DFT results

## cubic ZrCu4Ag in F-43m, cubic
DFT-r2SCAN results
volume: 13.9 Å³/atom

## tetragonal In4SbTe3(105) surface in I4/mmm, tetragonal
r2SCAN+rVV10 results
surface energy: 0.53 J/m2

## cubic Na6PdF8 in Fm-3m, cubic
DFT-HSE06 results
volume: 13.6 Å³/atom

## rhombohedral Sr2Hf7O16 in R-3, rhombohedral, temperature: 300, mass of: Sr, mass: 137.3
Boltzmann equation in r2SCAN, with Sr's mass set to 137.3 results
share of the lattice thermal conductivity that is tunnelling between modes at 300 K by the Boltzmann equation in r2SCAN, with one element's mass changed: 11.00 %
share of the heat-carrying phonons' scattering that is by four-phonon collisions at 300 K by the Boltzmann equation in r2SCAN, with one element's mass changed: 4.0 %
free path beyond which half of the heat is carried at 300 K by the Boltzmann equation in r2SCAN, with one element's mass changed: 45.3 nm
lattice thermal conductivity along a at 300 K by the Boltzmann equation in r2SCAN, with one element's mass changed: 5.47 W/(m K)
lattice thermal conductivity along b at 300 K by the Boltzmann equation in r2SCAN, with one element's mass changed: 5.47 W/(m K)
lattice thermal conductivity along c at 300 K by the Boltzmann equation in r2SCAN, with one element's mass changed: 6.73 W/(m K)

## orthorhombic HfTa2C in Cmmm, orthorhombic
DFT-r2SCAN results
density: 14.31 g/cm³
energy above competing phases: 80 meV/atom
cohesive energy: 7.96 eV/atom
states at Fermi level: 0.52 per eV per atom

## ZrPd7 in P4/mmm
DFT-r2SCAN results
energy of formation: -0.46 eV/atom

## Bi17W3O33 in P1
r2SCAN+U results
volume: 16.1 Å³/atom

## monoclinic Au2TeS in Cm, monoclinic
strained cells' levels (r2SCAN, without spin-orbit coupling) results
electrons' deformation potential: 0.4 eV